Crystal & Space group & System & Functional & Remark & Result \\
\hline
orthorhombic ordered Sn$_{0.5}$Ge$_{0.5}$ & Cmc2$_{1}$ & - & TM & - & near-Fermi-level density of states (DOS, window half-width ≈ 0.2 eV) 0.512 states/eV per atom; average band velocity magnitude at E$_{F}$ 8.449 10⁵ m/s \\
ZnSbP & I212121 & - & MACE-MPA-0 (machine-learned potential) & - & formation energy from the elements 0.02 eV per atom \\
SrSiTeO6 & P-6c2 & - & HSE & - & calculated band gap 5.32 eV \\
tetragonal In3 La1 Lu2 & P4/mmm & - & HSE & - & elastic modulus C$_{33}$ 81.32 GPa; elastic modulus C$_{44}$ 49.66 GPa; Poisson's ratio ν$_{H}$ in the Hill approximation 0.285 \\
tetragonal Nb1 Si1 Y1 & P4/nmm & - & r²SCAN & - & average volume per atom 20.8 Å³ per atom \\
tetragonal Nb1 Rh1 & P4/mmm & shear strain of +3.6% between the [100] and [001] directions & vdW-DF-cx & - & lowest zone-centre optic mode frequency (negative when imaginary) 146.8 1/cm \\
monoclinic S1 Te5 Zn6 & Cm & - & r2SCAN+D3(BJ) & - & average electron effective mass 0.19 m0 \\
tetragonal sodium metaborate & I-42d & - & r²SCAN & - & average electron effective mass 0.55 m0 \\
trigonal Cu1 La1 Mg1 P2 & P3m1 & (11-20)-plane biaxial strain: -2.4% & DFT-LDA & - & average volume per atom 18.9 Å³ per atom \\
VNiC & P-62m & - & HSE & doubtful: it includes the strain energy of another functional's geometry & formation energy from the elements -0.14 eV per atom \\
TiRh7 & Fm-3m & +2% biaxial strain in the (001) plane & PET-MAD-S 1.6 (machine-learned potential) & - & average volume per atom 14.1 Å³ per atom \\
hexagonal dinickel germanide & P6$_{3}$/mmc & (11-20)-plane biaxial strain: +0.5% & r²SCAN & - & lowest zone-centre optic mode frequency (negative when imaginary) 96.69 1/cm \\
monoclinic C3 Mg2 N6 Zn1 & C2/m & - & GGA-PBEsol & without LO-TO splitting & highest optical phonon frequency at Γ 2096 1/cm \\
orthorhombic K1 Rb1 Se1 & Pnma & - & MACE-MPA-0 (machine-learned potential) & - & Voigt–Reuss–Hill shear modulus 8.16 GPa; Hill-averaged Young's modulus 20.87 GPa; frequency of the highest optical mode at Γ in the computed cell 140.5 1/cm; Poisson's ratio ν$_{H}$ in the Hill approximation 0.279; longitudinal acoustic velocity (polycrystalline average) 2.950 km/s; transverse acoustic velocity v$_{T}$ in polycrystalline form 1.633 km/s \\
Ba2ScNaO4 & P4/mmm & - & r²SCAN & doubtful & m$_{h}$* (harmonic average over directions) 0.922 m0 \\
cubic Au3 Se4 V1 & P-43m & (110) plane strained biaxially by +1.5%, remaining dimensions unchanged & r²SCAN & - & calculated band gap 0.58 eV \\
monoclinic Al1 Bi1 O3 & C2/m & - & DFT-LDA & - & formation energy from the elements -2.25 eV per atom \\
BeMgSe2 & I-42d & - & PET-OMAD-S (machine-learned potential) & - & elastic modulus C$_{44}$ 36.68 GPa; Poisson's ratio ν$_{H}$ in the Hill approximation 0.305; longitudinal acoustic velocity (polycrystalline average) 4.985 km/s; transverse acoustic velocity v$_{T}$ in polycrystalline form 2.639 km/s; Debye temperature Θ$_{D}$ from the average sound velocity 318.2 K \\
tetragonal H2 Mg2 Te1 & I4/mmm & - & DFT-LDA & - & calculated band gap 0.00 eV \\
tetragonal Sn1 V2 & I4/mmm & under 6 GPa & r²SCAN & - & lattice parameter along the a axis 3.217 Å; c-axis length 8.770 Å; mass density 8.070 g/cm³; mean NN distance 2.616 Å; minimum first-shell distance around V 2.544 Å; longest V–neighbour distance in the first coordination sphere 2.795 Å \\
Ti2HfC3 & Immm & - & HISS & - & bulk modulus 273 GPa \\
C15 NbCr$_{2}$ & - & (001)-plane biaxial strain: +1% & HSE & - & near-Fermi-level density of states (DOS, window half-width ≈ 0.2 eV) 0.569 states/eV per atom; E$_{strain}$ 0.852 meV atom⁻¹; direction-averaged in-plane stress σ$_{ip}$ (positive for tension) -0.329 GPa \\
orthorhombic Ag1 Ba1 Ca1 Ir1 N1 & Imma & (001)-plane biaxial strain: +0.5% & PET-OMat-S (machine-learned potential) & without LO-TO splitting & highest optical phonon frequency at Γ 791 1/cm \\
tetragonal As3 Ga1 P2 Sb4 & I-4m2 & - & GGA-PBEsol & without LO-TO splitting & highest optical phonon frequency at Γ 332 1/cm \\
triclinic Ag1 Br3 Sn1 & P1 & - & GGA-PBEsol & - & formation energy from the elements -0.67 eV per atom \\
trigonal Al2 Co2 Ge1 & P-3m1 & - & TM & - & near-Fermi-level density of states (DOS, window half-width ≈ 0.2 eV) 0.633 states/eV per atom \\
AgIBr6 & Fm-3m & - & GGA-PBEsol & - & formation energy from the elements -0.18 eV per atom \\
cubic Ge1 Mo1 & P2$_{1}$3 & - & HISS & - & lowest zone-centre optic mode frequency (negative when imaginary) 85.39 1/cm \\
tetragonal Ca2 Ga1 Sr1 & P4/mmm & - & GGA-PBEsol & - & formation energy from the elements -0.21 eV per atom \\
triclinic Cd2 Mg4 S3 Te3 & P1 & - & GGA-PBEsol & - & average electron effective mass 0.18 m0 \\
orthorhombic ordered Cd$_{0.5}$Hg$_{0.5}$S$_{0.5}$Te$_{0.5}$ & Pmm2 & - & r²SCAN & - & calculated minimum direct band gap 0.152 eV \\
orthorhombic Mn2 Ta1 Ti4 V3 & Amm2 & - & r²SCAN & doubtful: the cell and its end members may not have kept one structure & mixing energy relative to Ti$_{2}$V$_{2}$Mn and Ti$_{2}$Ta$_{2}$Mn in the I4/mmm structure 32.18 meV atom⁻¹ \\